First-principles data

According to r²SCAN+rVV10 on rescaled r²SCAN geometries, a bromine interstitial in aluminum (space group Fm-3m, cubic) (most stable site, Br next to 4 Al, Br taken from HBr with release of H2) (remark: not checked against measurements; the small cell strains the interstitial, raising its energy) has an energy of solution ΔE_sol (ZPE not included) of 5.24 eV and an energy of dissolution (r2SCAN ZPVE included) of 5.25 eV. At the optB86b-vdW on r²SCAN geometries level, a ruthenium-on-silicon substitution in zirconium disilicide (space group Cmcm, orthorhombic) (the lowest of the inequivalent sites) (remark: not checked against measurements) shows a Ru impurity formation energy, referenced to bulk Ru and bulk Si of 0.77 eV. According to DFT (r2SCAN), a boron interstitial in Mo3Al (space group Pm-3n, cubic) (most stable site, B next to 5 Mo and 2 Al, B taken from α-rhombohedral B) (remark: not checked against measurements) has an energy of solution ΔE_sol (ZPE not included) of 2.49 eV. According to PBEsol on r²SCAN geometries, Cr on Re's site in Re (space group P63/mmc) (remark: not checked against measurements) has a solution energy of Cr relative to bulk Cr of 0.65 eV. According to PBEsol on r²SCAN geometries, substitutional niobium in zirconium (space group P63/mmc, hexagonal) (remark: not checked against measurements) has a solution energy of Nb relative to bulk Nb of 0.65 eV. At the PBE0-D3(BJ) on r²SCAN+rVV10 geometries level, one Ne atom in amorphous-phase Ta2O5 (at one cell's lowest site, centred 2.82 Å from the nearest atom of the undisturbed glass, closest contact Ne to O 2.83 Å) (remark: not checked against measurements; a learned potential made the glass) shows an E(host + dissolved gas) − E(host) − E(free gas) of -0.04 eV. According to RPBE on r²SCAN geometries, a silicon-on-vanadium substitution in vanadium mononitride (space group P-6m2, hexagonal) (rich limits set by the pure elements or spontaneous vacancies, ignoring other compounds) (remark: not checked against measurements) has a solution energy of Si under V-rich conditions, relative to bulk Si of 3.67 eV and a solution energy of Si under N-rich conditions, relative to bulk Si of 1.72 eV. According to DD-PBE0 on r²SCAN geometries, an extra Sc atom in amorphous Si2N2O (charge +2, Fermi level at mid-gap, mean over cells' lowest sites) (remark: not checked against measurements; a learned potential made the glass; charge or spin leaves the guest in some cells; the guest binds to a flaw of the glass in some cells; the glass settled further in some cells) has an incorporation energy relative to an isolated Sc atom of -3.81 eV. According to PBEsol on r²SCAN geometries, a tin-on-niobium substitution in niobium mononitride (space group P-6m2, hexagonal) (remark: not checked against measurements) has a Sn impurity formation energy, referenced to bulk Sn and bulk Nb of 5.00 eV. According to RPBE on r²SCAN geometries, a platinum-on-silicon substitution in nickel disilicide (space group Fm-3m, cubic) (remark: not checked against measurements; may not be converged with the cell's size) has a Pt impurity formation energy, referenced to bulk Pt and bulk Si of -0.88 eV. At the PBEsol on r²SCAN geometries level, a germanium-on-silicon substitution in iridium monosilicide (space group Pnma, orthorhombic) (remark: not checked against measurements) shows a Ge impurity formation energy, referenced to bulk Ge and bulk Si of 0.80 eV. According to optB86b-vdW on r²SCAN geometries, a scandium-on-titanium substitution in dititanium nitride (space group P42/mnm, tetragonal) (remark: not checked against measurements) has a Sc impurity formation energy, referenced to bulk Sc and bulk Ti of 0.43 eV.